Crystal; Space group; Theory; Bulk modulus B [GPa]
monoclinic MoTeO6; P2_1/c; r2SCAN+U; 79